Calculations on a Ga atom (bonded to 4 O; 2.66 Å from the defect) at an O vacancy holding one H (charge +1; as H on metal; the missing O was bonded to 1 In, 1 Ga and 1 Zn; nearest metals Zn at 1.9 Å, In at 2.1 Å, Ga at 2.7 Å, Zn at 3.4 Å and Zn at 3.4 Å) in a-InGaZnO₄ at a low density of 5.53 g/cm³ with DFT (r2SCAN) (remark: not checked against measurements; a learned potential made the glass; includes a lasting rearrangement of the glass; without the cell's charged background, about 0.2 eV higher per unit of positive charge; with the core hole its sign may differ) yield an initial-state Ga 1s binding-energy shift (relative to its element's mean in the defect-free film) of 0.28 eV and an initial-state Ga 1s binding-energy shift (relative to the same atom without the defect) of 0.23 eV.